Calculated properties

With DFT-r2SCAN, we obtain for intermetallic Ti₃MnFe₂ [P4/mmm, No. 123] (at 8 GPa) a magnetization M of 0.1 μ_B/atom.
Calculations on InGaAlN₃ (indium gallium aluminum nitride) [P3m1, No. 156] ((11-20) plane strained biaxially by -3%, remaining dimensions unchanged) with DFT-r2SCAN yield a total energy per atom referenced to zero strain of 33.14 meV/atom and an average in-plane stress (σ_xx + σ_yy)/2 (tensile > 0) of -14.74 GPa.
Calculations on MgCd₂PClI₂ [Pm, No. 6] (same cell size and shape as MgCd₂AsClI₂) with DFT-PBEsol (remark: without LO-TO splitting) yield a highest Γ-point phonon frequency of 347 cm⁻¹.
Calculations on WRuIr2 [Ama2] with DFT-PBEsol (remark: doubtful) yield a DOS within ~0.2 eV of E_F of 0.403 states/eV per atom.
Calculations on Ta4W3 [P6/mmm] with DFT-PBEsol yield a volume of 17 A^3/atom.
Calculations on TiMoTaSe₆ (titanium molybdenum tantalum selenide) [P3m1, No. 156] with vdW-DF3-opt2 yield a volume of 21 A^3/atom.
Calculations on KAuF₆ (potassium gold fluoride) [R-3, No. 148] (same cell size and shape as RbAuF₆) with DFT-r2SCAN yield a calculated smallest direct gap of 2.833 eV.
Calculations on Ca2SeH2 [I4/mmm] with DFT-PBEsol yield a volume of 16 A^3/atom.
With MACE-MPA-0 (machine-learned potential), we obtain for intermetallic MgSn₂Bi₂ [Cmc2₁, No. 36] an enthalpy of formation of 0.0 eV atom⁻¹.
Calculations on CsLi2SeCl [I4mm] with DFT-PBEsol yield a stiffness matrix element C33 of 25.02 GPa, a stiffness matrix element C44 of 8.69 GPa, a Poisson's ratio ν_H in the Hill approximation of 0.242, a polycrystalline longitudinal sound velocity of 3.121 km/s, a transverse sound velocity v_t of the polycrystalline aggregate of 1.821 km/s and a Debye temperature derived from elastic moduli of 206.1 K.
Calculations on La₂SeF₂Cl₂ [R-3m, No. 166] (+1.2% [1-100] uniaxial strain) with r2SCAN+D3(BJ) yield a lowest optical-branch frequency at the BZ center (negative for an imaginary mode) of 54.88 cm⁻¹.
With r2SCAN+D3(BJ)-ATM, we obtain for MgHg3SeTe3 [R3m] (-0.8% biaxial strain in the (0001) plane) a total energy per atom referenced to zero strain of 0.989 meV/atom and an average in-plane stress (σ_xx + σ_yy)/2 (tensile > 0) of -0.602 GPa.
Calculations on La₂PTe [P4/mmm, No. 123] with DFT (LDA) yield a lowest optical-branch frequency at the BZ center (negative for an imaginary mode) of 65.89 cm⁻¹.
With DFT-PBEsol, we obtain for SnPbGe2 [Pmc21] (+0.8% biaxial strain in the (001) plane) (remark: without LO-TO splitting) a highest Γ-point phonon frequency of 216 cm⁻¹.
Calculations on intermetallic FeNi₃ [P4/mmm, No. 123] with PBEsol+DMFT (remark: not the ground state) yield a largest paramagnetic-state d-shell local moment at long times of 2.522 μ_B and a largest instantaneous d-electron local moment of 2.745 μ_B.
Calculations on CdZn4O5 [I-4m2] with MACE-MPA-0 (machine-learned potential) (remark: without LO-TO splitting) yield a highest Γ-point phonon frequency of 505 cm⁻¹.
With DFT-PBEsol, we obtain for Ta₂NbW₃C₄ (tantalum niobium tungsten carbide) [Pm, No. 6] an enthalpy of formation of -0.4 eV atom⁻¹.
Calculations on Ti2AgB2 [Cmmm] with TM (remark: doubtful: it includes the strain energy of another functional's geometry) yield an enthalpy of formation of -0.6 eV atom⁻¹.
Calculations on K₂HgSnSe₄ (potassium mercury tin selenide) [I-42m, No. 121] (under biaxial strain of +1.5% in the (001) plane) with DFT-r2SCAN (remark: without LO-TO splitting) yield a highest Γ-point phonon frequency of 237 cm⁻¹.
With r2SCAN+rVV10, we obtain for stannite Cu₂MnSnS₄ [I-42m, No. 121] (under biaxial strain of +1.5% in the (110) plane) a volume of 20 A^3/atom.
With DFT-r2SCAN, we obtain for Sr₅MgS₆ (strontium magnesium sulfide) [C2/m, No. 12] (+2.4% axial strain along [010] at fixed cross-section) a lowest optical-branch frequency at the BZ center (negative for an imaginary mode) of 52.14 cm⁻¹.
Calculations on intermetallic Rh₄Sn₃Pb₅ [P-43m, No. 215] with DFT-r2SCAN yield a ρ of 10.81 g/cc, a mean nearest-neighbour distance of 2.796 Å, a unit cell dimension a of 6.520 Å, a Sn–neighbour distance averaged over the 4 closest atoms of 2.797 Å and a Pb–neighbour distance averaged over the 4 closest atoms of 2.840 Å.
Calculations on LaIn₂NC₂ [P-3m1, No. 164] with DFT (LDA) (remark: doubtful: it includes the strain energy of another functional's geometry) yield an enthalpy of formation of 0.6 eV atom⁻¹.
With vdW-DF2, we obtain for hexagonal diamond Sn [P63/mmc] (-1% biaxial strain in the (0001) plane) a DOS within ~0.2 eV of E_F of 0.116 states/eV per atom, a total energy per atom referenced to zero strain of 1.806 meV/atom and an average in-plane stress (σ_xx + σ_yy)/2 (tensile > 0) of -0.705 GPa.